With DFT-r2SCAN, we obtain for Ba₇ZnIr₈F₄₈ (barium zinc iridium fluoride) (space group #1) a bulk modulus of 38 GPa.
Calculations on LaRuSnH (space group Pnma) with DFT-r2SCAN yield a bulk modulus of 92 GPa.
Calculations on AgIn₂GaTe₃Se₂ (space group #1) with r2SCAN+rVV10 yield a bulk modulus of 36 GPa.
Calculations on Zr₂VAl₃ intermetallic (space group #166) with DFT-PBEsol yield a bulk modulus of 123 GPa.
Calculations on HfTi2C3 (space group P-3m1) with DFT-r2SCAN yield a bulk modulus of 253 GPa.
With r2SCAN+rVV10, we obtain for SrMg4Te5 (space group P213) a bulk modulus of 31 GPa.
With r2SCAN+rVV10, we obtain for Na2CdSnTe4 (space group I-4) a bulk modulus of 19 GPa.
Calculations on NaGeSi2As3 (space group C2/m) with r2SCAN+rVV10 yield a bulk modulus of 29 GPa.